Computed values

SnMoO4 (C2/c) was studied in r2SCAN meta-GGA, where its volume equals 15.2 Å³ per atom.
monoclinic O2SrY (P21/m, No. 11) was studied in r2SCAN meta-GGA, where its volume equals 18.6 Å³ per atom.
trigonal N5Nb2ScZn (P3m1, No. 156) was studied in r2SCAN meta-GGA, where its volume equals 11.8 Å³ per atom.
Within r2SCAN+U, triclinic FeO6Sc2Y (P-1, No. 2) is found to have a volume of 12.2 Å³ per atom.
Within r2SCAN meta-GGA, tetragonal Be6NP3 (I-4m2, No. 119) is found to have a volume of 12.2 Å³ per atom.
Within r2SCAN+rVV10, orthorhombic Cr2Se6ZnZr (Pmc21, No. 26) is found to have a volume of 22.2 Å³ per atom.
Within r2SCAN+rVV10, orthorhombic Nb2Se5Zn2 (Pca21, No. 29) is found to have a volume of 22.2 Å³ per atom.
Within r2SCAN meta-GGA, trigonal Ga2RhV (P-3m1, No. 164) is found to have a volume of 15.0 Å³ per atom.